Calculated properties

We ran r2SCAN+rVV10 on r2SCAN geometries on an Y atom dissolved interstitially in amorphous La2O3 (charge q = +3, EF − E_VBM = Eg/2, mean of the per-cell minimum-energy sites) (remark: not checked against measurements; a learned potential made the glass; the glass settled further in some cells) and found that its insertion energy relative to bulk Y is -7.04 eV and its dissolution energy with respect to a free Y atom is -11.38 eV.
We ran r2SCAN-D4//ωB97X-D3(BJ) on the reactant complex of the gas-phase oxidative addition RhH(PF3)3 + N2H4 → RhH(NH2)2(PF3)3 (singlet) (remark: not checked against measurements) and found that its H(298 K) − ΣH(free reactants, 298 K) is -84.0 kJ mol⁻¹.
We ran HSE06-D3(BJ)//r2SCAN+rVV10 on the reaction Si-H* + InMe3 → Si-InMe2* + CH4 (ligand exchange on a hydrogen-ended surface) on H-terminated Si0.5Ge0.5(100)-(2×1) with one H per dimer atom (slab model with a 1.22 nm² lateral cell) (remark: not checked against measurements; one random arrangement of the alloy) and found that its pre-reaction adsorption energy, negative when bound is -0.66 eV, its net reaction energy including product desorption, from separated reactants to separated products is -1.43 eV, its energy of the adsorbed products relative to the separated reactants, before desorption is -1.59 eV and its energy cost of desorbing the gaseous product from the surface is 0.16 eV.
When a Mg-for-Si substitution paired with a F-for-O substitution (Mg(Si)–F(O)) in α-quartz SiO2 (total magnetic moment 1 μB for q = +2 and 0 μB for q = +1) is calculated with DD-r2SCAN (remark: it has rearranged away from the named sites; such values missed their lab check), the Eem^vert (e⁻ capture, initial q = +2) is 6.53 eV, the vertical optical ionization energy, electron to the conduction band, initial charge state +1 is 9.95 eV, the vertical emission energy for radiative capture of a hole by the defect in charge state +1 is 0.63 eV and the vertical photoionization energy for hole emission from charge state +2 is 4.05 eV.
We ran RPBE//r2SCAN+rVV10 on the reaction Al(CH3)3(g) + H* → Al(CH3)2* + CH4(g) (exchange with a surface group; the molecule's C atom bonds to the surface group's H atom, and the rest of the molecule stays on the surface) at a surface In atom on H-terminated InN(0001) (three-quarters of the surface atoms H-terminated, A = 1.30 nm² per cell) (remark: not checked against measurements; a carrier lies partly on the slab's underside; the barrier may be largely the molecule's release from another site; the product isn't quite the equation's) and found that its reverse barrier from the adsorbed products is 1.60 eV.
When the formation of Hhfac* and HCOO* from hfac* and HCOOH* on Ir(100) (Hhfac: hexafluoroacetylacetone (enol), hfac: hexafluoroacetylacetonate) is calculated with RPBE//rev-vdW-DF2 (remark: not checked against measurements), the energy of reaction with all species adsorbed separately is -0.44 eV.
When the reaction SiCl4* → SiCl3* + Cl* on Si-terminated TaSi2(10-12) precovered with 17.7 Ta per nm² (1.53 nm² cell) is calculated with harmonic transition-state theory on r2SCAN+rVV10//rev-vdW-DF2 (remark: the same calculation in rev-vdW-DF2 missed its lab check on clean surfaces' barriers; the surface itself rearranges; an adsorbed state may be short-lived; it may split as it lands; the layer has a lower arrangement that the search missed; the path may rise further; only an estimate, as no saddle converged; may be too fast, as any rise to the separated fragments isn't counted; further bonds break past the saddle), the log10(k1/s⁻¹), forward step, T = 200 °C is 11.6, the log10(k1/s⁻¹), forward step, T = 300 °C is 11.8 and the log10(k1/s⁻¹), forward step, T = 400 °C is 12.0.
We ran harmonic transition-state theory on rev-vdW-DF2 on H loss from cyclo[CCHCH2CHCHCHCHCH]* to the surface, giving cyclo[CCCH2CHCHCHCHCH]* + H*, on Rh(100) (remark: this method missed its lab check on barriers) and found that its log10(k1/s⁻¹), forward step, T = 200 °C is 9.4, its log10(k1/s⁻¹), forward step, T = 300 °C is 10.0, its log10(k1/s⁻¹), forward step, T = 400 °C is 10.5 and its log10 of the backward rate constant in site⁻¹ s⁻¹ at 300 °C and unit coverages is 7.4.
We ran r2SCAN with half a core hole on an O atom (neighbours Ga at 1.88 Å (which has 4 O), Zn at 1.97 Å (4 O), Zn at 2.02 Å (4 O), Zn at 2.42 Å (5 O)) in amorphous Ga-Zn-O with Ga:Zn = 1:2 (pristine, quenched model 7, 1 eV broadening, energies calibrated against the measured ZnO peak) (remark: not checked against measurements; a learned potential made the glass) and found that its oxygen K-edge photoabsorption cross section at peak 1 of 4 is 1.01 Mb, its O K-edge XANES peak height (absolute cross section, 2nd of 4 peaks) is 1.06 Mb, its O K-edge XANES peak cross-section (peak 3 of 4) is 0.77 Mb and its O K-edge absorption cross section at the 4th of 4 peaks is 0.59 Mb.
We ran HSE06 on r2SCAN geometries on an O atom (bonded to 2 Ga and 1 Zn; 2.78 Å from the defect) at interstitial H (charge +1; as a hydroxyl; nearest metals Ga at 2.4 Å, Zn at 2.4 Å, Ga at 2.7 Å, Ga at 2.7 Å and Zn at 2.9 Å) in amorphous Ga-Zn oxide (Ga:Zn = 1:1) (remark: such values missed their lab check; a learned potential made the glass; includes a lasting rearrangement of the glass) and found that its nuclear quadrupole coupling constant C_Q of ¹⁷O is 6.06 MHz.
We ran ωB97M-V/SMD//B3LYP-D4 on the aqueous cleavage of the Si-Si bond of SiH(SiH3)(OH)-SiH3 (a cluster model of silicon) by HF with H3O⁺ (3 further explicit waters, etchant at 1 mol/L, its parts already together, associative path) (remark: this method missed its lab check) and found that its ΔGRC relative to isolated reactants (T = 25 °C) is 21.6 kJ mol⁻¹, its G_rel of the Si–F bond-forming, H-transfer transition state TS1 (25 °C, zero at separated reactants) is 79.0 kJ mol⁻¹, its G(first intermediate, adduct) − G(separated reactants) at 25 °C is 64.8 kJ mol⁻¹, its ΔG(IM2) relative to isolated reactants (adduct, T = 25 °C) is 17.2 kJ mol⁻¹, its Gibbs energy of the third transition state relative to the separated reactants (Si-Si breaks and 2 H transfers, 25 °C) is 108.2 kJ/mol and its ΔG(separated reactants → product complex) at 25 °C is -100.4 kJ mol⁻¹.
We ran DFT-HSE06 on the P_Si–H complex near the Si(001)/Si2N2O interface (at a depth of 3.5 Å in the Si from interface 1) (remark: one site in one model; an unsure charge correction; this method missed its lab check) and found that its defect level (+2/+1) above EV of silicon is 0.71 eV.
We ran DFT-r2SCAN on a Ge vacancy paired with a Hf-for-Ge substitution (V(Ge)–Hf(Ge)) in quartz-type GeO2 (minimum-energy configuration at every charge state) (remark: depends on the cell's size; not checked against measurements) and found that its rate of change with pressure of ET − EV for the (0/-1) level is 115 meV/GPa and its rate of change with pressure of EC − ET for the (0/-1) level is -74 meV/GPa.
We ran ωB97X-D3(BJ) on the transition state of the gas-phase reaction Mo(N(CH3)2)4 + C6H5OH → Mo(OC6H5)(N(CH3)2)3 + HN(CH3)2 (singlet path; second reactant: a molecular model of a phenolic hydroxyl; surface modeled: an oxidised carbon mask, or a resist) and found that its r(H–N) for the bond being formed is 1.31 angstrom and its Mayer bond order of the developing hydrogen–nitrogen bond is 0.39.
When Ti(C6H6)2* splitting into Ti(C6H6)* and C6H6* on the (111) facet of C54-TiSi2, Si-terminated, with 8.8 Cl per nm² preadsorbed (slab area 1.82 × 10⁻¹⁴ cm² per cell) is calculated with RPBE//rev-vdW-DF2 (remark: the surface itself rearranges; an adsorbed state may be short-lived; the layer has a lower arrangement that the search missed; the barrier may be far too high, as the path may not begin at the reactant's lowest pose; the layer rearranges into a higher form than its reference, and a lower one may exist; may include a further rebuilding of the surface; DFT didn't follow the whole path), the intrinsic activation energy of the surface step, from the adsorbed reactant is 0.48 eV.
When a Ga atom (neighbours O at 1.79, 1.83 and 1.83 Å; H at 1.59 Å; nearest metal Ga at 3.08 Å; 1.59 Å from the defect) at an O vacancy with two H 2.7 and 4.2 Å away (charge +2; as one H on metal and a hydroxyl; the missing O was bonded to 3 Ga; the metals nearest to the vacant site are Ga at 2.0 Å, Ga at 2.1 Å, Ga at 2.4 Å, Ga at 2.8 Å and Ga at 3.4 Å) in amorphous Ga-Zn oxide (Ga:Zn = 5:1) is calculated with LAK ΔSCF on r2SCAN geometries (remark: not checked against measurements; a learned potential made the glass; without the cell's charged background, about 0.2 eV higher per unit of positive charge), the Ga 2p core-level shift (CLS) from the mean Ga binding energy in the pristine film is 0.06 eV.
We ran DFT-HSE06 on interstitial H in amorphous In-W-Zn-O with an In:W:Zn atomic ratio of 3:1:2 (realization no. 6 of the 155-atom cell) (remark: a learned potential made the glass; the activation energy is too high, to judge by measurements on In-Ga-Zn oxides) and found that its minimax barrier for long-range diffusion starting at the lowest-energy site, charge state +1 is 1.23 eV.
We ran r2SCAN+rVV10 on the etch step (*Ge)Si(OH)3 + HF(g) → *GeH + SiF(OH)3(g) (HF breaking the last Si-Ge back bond) on Ge(111), with one H on each top Ge atom (1.25 nm² cell) (remark: not checked against measurements) and found that its initial-state adsorption energy Ead (negative for binding) is -0.54 eV, its reaction energy ΔEr (free reactants → free products) is -1.15 eV, its reaction energy before product desorption (relative to isolated reactants) is -1.41 eV and its energy required to desorb the volatile reaction product is 0.26 eV.
We ran HSE06 on r2SCAN geometries on a Zn atom (bonded to 4 O; 2.57 Å from the defect) at interstitial H (charge +1; as a hydroxyl; nearest metals Ga at 2.5 Å, Zn at 2.5 Å, Zn at 2.6 Å, In at 2.8 Å and Ga at 3.0 Å) in amorphous InGaZnO_x (In/Ga/Zn molar ratio 1/2/1) (remark: such values missed their lab check; a learned potential made the glass) and found that its ⁶⁷Zn NQCC (C_Q) is -24.9 MHz.
When a Sc-for-Hf substitution paired with a Sc-for-Hf substitution (Sc(Hf)–Sc(Hf)) in ordered Hf0.5Zr0.5O2 [Pc] (polar orthorhombic phase, alternating Hf/Zr (001) layers, charge state 0) is calculated with DFT-r2SCAN (remark: such values missed their lab check), the O 1s initial-state CLS (binding-energy scale, perfect-crystal reference) of one atom at a distance of 0.9 Å from the defect centre is 2.52 eV, the O 1s initial-state CLS (binding-energy scale, perfect-crystal reference) of one atom at a distance of 1.7 Å from the defect centre is 2.35 eV, the O 1s initial-state CLS (binding-energy scale, perfect-crystal reference) of one atom at a distance of 2.0 Å from the defect centre is -0.23 eV, the O 1s initial-state CLS (binding-energy scale, perfect-crystal reference) of one atom at a distance of 2.6 Å from the defect centre is -0.17 eV, the O 1s initial-state CLS (binding-energy scale, perfect-crystal reference) of one atom at a distance of 2.7 Å from the defect centre is -0.11 eV and the O 1s initial-state CLS (binding-energy scale, perfect-crystal reference) of one atom at a distance of 2.9 Å from the defect centre is -0.21 eV.
When Ru48Si12N40 as a non-crystalline solid (rapidly cooled from the liquid state) is calculated with DFT-PBEsol (remark: some light atoms bonded to each other; not fully relaxed; a learned potential made the glass), the typical dNN(Si–Si) is 3.00 angstrom, the typical interatomic distance from silicon to the closest nitrogen is 1.75 angstrom, the typical interatomic distance from silicon to the closest ruthenium is 2.39 angstrom, the typical dNN(N–N) is 2.66 angstrom, the typical interatomic distance from nitrogen to the closest ruthenium is 1.95 angstrom and the typical dNN(Ru–Ru) is 2.61 angstrom.
We ran dielectric-dependent r2SCAN hybrid on r2SCAN geometries on zirconium interstitial at the 90° Shockley partial in Si [Fd-3m] (Burgers vector 1/6⟨112⟩, line along ⟨110⟩, glide plane (111), core structure: glide set, with the double-period reconstruction, one defect per 15.4 Å of line) (remark: the same calculation in r2SCAN missed its lab check) and found that its defect–dislocation binding energy for q = +1, positive for attraction is 0.93 eV.
We ran transition-state theory on r2SCAN+rVV10 on the etch step SF6(g) → 3 F (each on 1 Ir) + SF3 (on 1 O) (SF6 breaking its S-F bond) on IrO2 (110) surface, no adsorbates (periodic surface cell, 1.20 nm² in area) (remark: not checked against measurements; a structure isn't fully relaxed) and found that its log10 of the first-order rate constant in s⁻¹ for reaction of the adsorbed reactant at 25 °C is 11.3.
We ran LAK on r2SCAN geometries on the R3m phase of InGaZnO4 with tungsten impurities occupying 6.25% of the zinc lattice sites (7.7×10²⁰ per cm³) (Ga/Zn layer-ordered crystal, charge-neutral dopants repeated periodically, cell at the pristine-host r2SCAN lattice, dopant site 3m, spin-orbit omitted) (remark: the same calculation in HSE06 missed its lab check) and found that its rigid-band optical mass m*_opt along c of the undoped crystal at matched electron density is 0.604 mₑ and its basal-plane (⊥ c) electron conductivity mass of the pristine host under equivalent rigid-band n-type doping is 0.456 mₑ.